formula	case	method	remark	W Bader charge (ground state) [e]	net Bader charge of the core-ionized tungsten atom, core-hole charge included [e]	spread of the W 4f7/2 initial-state shifts across like atoms (highest minus lowest) [eV]
clean W(110)	surface W atom (bonded to H and 10 W, and to C of the adsorbate; level with the adsorbate-free surface's top heavy atom; one of 2 alike) beside intact adsorbed tricarbonyl(1,3-cyclohexadiene)ruthenium, surface coverage 0.88 nm⁻²	r²SCAN on r²SCAN+rVV10 geometries	partly dissociated, with a bond stretched by over 18%	0.14	-0.45	0.11